DFT results

Task: estimate the DFT-r2SCAN result for orthorhombic Cs1 Li1 Se3 Ti1 (Cmc21, no. 36).
Answer: high-frequency dielectric constant 6.75

Experiment gives Ti2PbC (P63/mmc) a density of 8.55 g/cm³ (theoretical density from lattice parameters).
Q: What does DFT-r2SCAN give for Ti2PbC (P63/mmc)?
A: The mass density is 8.39 g/cm^3, the energy relative to the most stable decomposition products is -32 meV per atom, the cohesive energy Ec is 5.62 eV/atom and the DOS at the Fermi level is 0.52 per eV per atom.

Q: What does r2SCAN+rVV10 with independent particles and HSE06's gap, where absorption reaches 1 per μm give for ScCl3 (R-3) (remark: by direct transitions alone, 0.20 eV above the indirect gap)?
A: The absorption onset (α = 1 μm⁻¹) is 5.37 eV.

Task: estimate the DD-r2SCANH with spin-orbit coupling result for rhombohedral O3 Rb2 Sn2 (R-3m, no. 166).
Answer: calculated Eg 2.23 eV

Task: estimate the DFT-r2SCAN result for orthorhombic B4 Ga1 Ta3 (Pmmm, no. 47).
Answer: total magnetic moment per atom 0.00 μ_B/atom

Q: What does DFT-r2SCAN give for triclinic Li1 Na3 O8 W2 (P1, no. 1)?
A: The mass density is 5.49 g/cm^3, the energy relative to the most stable decomposition products is 37 meV per atom and the cohesive energy Ec is 5.43 eV/atom.

Q: What does DFT-r2SCAN give for tetragonal Ca1 Ni2 Si2 (I4/mmm, no. 139)?
A: The chroma C* is 14, the L* value is 86, the CIELAB a* is -2, the colour coordinate b* is 13, the smallest principal plasma frequency ħω_p is 3.78 eV and the solar absorptivity of a planar surface is 31 %.

Q: What does r2SCAN+rVV10 give for chalcopyrite CdSiAs2?
A: The static εr is 13.7.

Task: estimate the anisotropic Eliashberg theory in PBEsol result for Ra3BaPt2 (P3m1).
Answer: anisotropic Eliashberg Tc 0.0 K

Task: estimate the DFT-r2SCAN result for RuO3 (R-3c).
Answer: formation energy per atom -0.77 eV/atom

Q: What does DFT-r2SCAN give for Ca2Cu2I (P-6m2)?
A: The volume per atom is 25.8 Å³/atom.

Task: estimate the r2SCAN+rVV10 result for PbZn2PI3 (Pm).
Answer: total magnetic moment per atom 0.00 μ_B/atom